Computed values

formula, space group, case, theory, remark, result
an extra Ni atom in amorphous MgSiO3, -, Fermi level at mid-gap, PBEsol on r²SCAN geometries, not checked against measurements; a learned potential made the glass, most stable charge state 1 e
gallium monoarsenide (GaAs), No. 216, "As-site Se impurity at the Lomer edge dislocation with Ga core, Burgers vector 1/2⟨110⟩, line along ⟨110⟩, glide plane (001), core structure: 5/7 ring, one defect per 16.0 Å of line", HSE06 on r²SCAN geometries, not checked against measurements; the crystal between the cell's cores is strongly sheared, "stable q (core site, EF 47% of the way from VBM to CBM) 1 e; lowest-formation-energy charge state in the bulk crystal, EF − EV = 47% of Eg 1 e"
amorphous Y2Si2O7 with one added K atom, -, EF halfway between the valence and conduction band edges, PBEsol on r²SCAN geometries, not checked against measurements; a learned potential made the glass, most stable charge state 1 e
amorphous MgSiO3 with one added Mo atom, -, EF halfway between the valence and conduction band edges, PBEsol on r²SCAN geometries, not checked against measurements; a learned potential made the glass; a higher charge may be more stable, most stable charge state 3 e
SiC, P63mc, "In on Si's site at the Si core of the basal 90° Shockley partial, 4H polytype, Burgers vector 1/3⟨1-100⟩, line along ⟨11-20⟩, glide plane (0001), core structure: glide set, with the single-period reconstruction, one defect per 12.3 Å of line", HSE06 on r²SCAN geometries, not checked against measurements, "thermodynamically stable defect charge state at the core, midgap Fermi level -1 e; stable q (bulk site, EF − EV = Eg/2) -1 e; charge transition level ε(+1/-1) at the dislocation core, relative to the bulk VBM 1.18 eV; 0/-1 charge-state transition energy in the bulk crystal, away from the dislocation, referenced to the bulk valence band edge 0.37 eV"
an extra Rh atom in amorphous SiO2 of low density, -, Fermi level at mid-gap, HSE06 on r²SCAN geometries, not checked against measurements; the glass is a bond-switching model, most stable charge state 1 e
amorphous Na2Si2O5 with one added Ir atom, -, EF halfway between the valence and conduction band edges, r²SCAN+rVV10 on r²SCAN geometries, not checked against measurements; a learned potential made the glass, most stable charge state 2 e
amorphous ZrSiO4 with one added La atom, -, EF halfway between the valence and conduction band edges, r²SCAN+rVV10 on r²SCAN geometries, not checked against measurements; a learned potential made the glass, most stable charge state 3 e
La_i in a-SiCN:H ([H] = 21 at.%), -, EF halfway between the valence and conduction band edges, r2SCAN meta-GGA, not checked against measurements; the glass is a bond-switching model; the guest binds to a flaw of the glass in some cells, most stable charge state 1 e
an extra Y atom in amorphous SiOCN with 11% H, -, Fermi level at mid-gap, PBEsol on r²SCAN geometries, not checked against measurements; the glass is a bond-switching model, most stable charge state 1 e
ZnO, P63mc, "Na on Zn's site at the threading mixed (a+c) dislocation, Burgers vector 1/3⟨11-23⟩, line along [0001], glide plane (1-100), lowest core structure found, one defect per 10.4 Å of line", HSE06 on r²SCAN geometries, not checked against measurements, "thermodynamically stable defect charge state at the core, midgap Fermi level -1 e; stable q (bulk site, EF − EV = Eg/2) -1 e; charge transition level ε(+1/-1) at the dislocation core, relative to the bulk VBM 1.11 eV"
amorphous GeO2 with one added Ir atom, -, EF halfway between the valence and conduction band edges, r²SCAN+rVV10 on r²SCAN geometries, not checked against measurements; a learned potential made the glass, most stable charge state 1 e
interstitial Y atom in a-SiC:H with 42% H, -, EF halfway between the valence and conduction band edges, r²SCAN+rVV10 on r²SCAN geometries, not checked against measurements; the glass is a bond-switching model, most stable charge state 1 e
amorphous CaMgSi2O6 with one added Rh atom, -, EF halfway between the valence and conduction band edges, PBEsol on r²SCAN geometries, not checked against measurements; a learned potential made the glass; this method may prefer other sites, most stable charge state 1 e
an extra Ag atom in organosilicate glass (SiCOH) with two methyl groups to three Si, -, Fermi level at mid-gap, DD-PBE0 on r²SCAN geometries, not checked against measurements; the glass is a bond-switching model, most stable charge state 1 e
elemental silicon (Si), No. 227, "interstitial Be at the perfect 60° dislocation, Burgers vector 1/2⟨110⟩, line along ⟨110⟩, glide plane (111), core structure: glide set, with a 5/7 ring and its core atoms paired along the line, one defect per 15.4 Å of line", HSE06 on r²SCAN geometries, not checked against measurements, "thermodynamically stable defect charge state at the core, midgap Fermi level 0.00 e; stable q (bulk site, EF − EV = Eg/2) 1 e; +2/+1 charge-state transition energy in the bulk crystal, away from the dislocation, referenced to the bulk valence band edge 0.42 eV; +1/0 charge-state transition energy in the bulk crystal, away from the dislocation, referenced to the bulk valence band edge 0.89 eV"
amorphous Ge2As3Se5 with one added Co atom, -, EF halfway between the valence and conduction band edges, r²SCAN+rVV10 on r²SCAN geometries, not checked against measurements; a learned potential made the glass; the guest binds to a flaw of the glass in some cells, most stable charge state 1 e
amorphous HfAl2O5 with one added W atom, -, EF halfway between the valence and conduction band edges, r2SCAN meta-GGA, not checked against measurements; a learned potential made the glass; a higher charge may be more stable, most stable charge state 4 e
aluminium arsenide (AlAs), No. 216, "B_Al at the As core of the 30° Shockley partial dislocation, Burgers vector 1/6⟨112⟩, line along ⟨110⟩, glide plane (111), core structure: glide set, with its core atoms paired along the line, one defect per 16.1 Å of line", HSE06 on r²SCAN geometries, not checked against measurements, "thermodynamically stable defect charge state at the core, midgap Fermi level 0.00 e; stable q (bulk site, EF − EV = Eg/2) 0.00 e"
amorphous La2Si2O7 with one added In atom, -, EF halfway between the valence and conduction band edges, r²SCAN+rVV10 on r²SCAN geometries, not checked against measurements; a learned potential made the glass, most stable charge state 1 e
amorphous HfO2 with one added Sr atom, -, EF halfway between the valence and conduction band edges, r2SCAN meta-GGA, not checked against measurements; a learned potential made the glass, most stable charge state 2 e
"interstitial Sn in PSG, P/Si = 0.125", -, EF halfway between the valence and conduction band edges, HSE06 on r²SCAN geometries, not checked against measurements; the glass is a bond-switching model; no lower charge was tried, most stable charge state 0.00 e
extra Ba atom in porous organosilicate dielectric (SiCOH) with 2 CH3 : 3 Si, -, EF halfway between the valence and conduction band edges, r2SCAN meta-GGA, not checked against measurements; the glass is a bond-switching model, most stable charge state 2 e
amorphous Ga2O3 with one added Co atom, -, EF halfway between the valence and conduction band edges, r2SCAN meta-GGA, not checked against measurements; a learned potential made the glass, most stable charge state 2 e